The Sn–Al complex (Sn_Hf–Al_Hf) in monoclinic hafnium oxide (charge 0, spin 1/2, about C1 symmetry, nucleus: O with 1 Sn at 2.04 Å and 2 Hf at 2.07 to 2.17 Å, 2.77 Å from the atom with the most spin) was studied in r2SCAN on HSE06 geometries (remark: a lower, rearranged state exists), where its electric quadrupole interaction constant eQV_zz/h of O-17 equals -3.68 MHz and its net spin within the atom's Voronoi cell equals 0.045 electrons.
A Fe dopant on a Zr site in monoclinic zirconia (charge -2, spin 2, about C1 symmetry, nucleus: O with 3 Zr at 2.09 to 2.21 Å and 1 Fe at 2.29 Å, 2.29 Å from the atom with the most spin) was studied in r2SCAN on HSE06 geometries, where its electric quadrupole interaction constant eQV_zz/h of O-17 equals 0.51 MHz and its net spin within the atom's Voronoi cell equals 0.032 electrons.
The Ga–C complex (Ga_Hf–C_O) in ordered Hf0.5Zr0.5O2 in Pc, #7 (polar orthorhombic phase, Hf and Zr in alternate (001) planes, charge 0, spin 1/2, on the O site with 2 Hf and 1 Zr at a mean 2.11 Å, about C1 symmetry, nucleus: O with 1 C at 1.44 Å, 1 Hf at 2.11 Å and 2 Zr at 2.24 to 2.83 Å, 1.44 Å from the atom with the most spin) was studied in r2SCAN on HSE06 geometries (remark: this charge is never the stable one), where its electric quadrupole interaction constant eQV_zz/h of O-17 equals -7.40 MHz and its net spin within the atom's Voronoi cell equals 0.072 electrons.
Within r2SCAN on HSE06 geometries, Ag on Al's site in α-Al2O3 in R-3c (charge -1, spin 1/2, about C1 symmetry, nucleus: O with 3 Al at 1.81 to 1.95 Å and 1 Ag at 2.02 Å, 2.02 Å from the atom with the most spin) (remark: the sign means little, as η is near 1) is found to have an electric quadrupole interaction constant eQV_zz/h of O-17 of 2.53 MHz.
Ge on Si's site next to interstitial Li in alpha-quartz SiO2 in P3221 (charge 0, spin 1/2, about C1 symmetry, nucleus: O with 1 Si at 1.60 Å and 1 Ge at 1.78 Å, 1.78 Å from the atom with the most spin) was studied in r2SCAN on HSE06 geometries (remark: this charge is never the stable one), where its electric quadrupole interaction constant eQV_zz/h of O-17 equals -5.50 MHz and its net spin within the atom's Voronoi cell equals 0.069 electrons.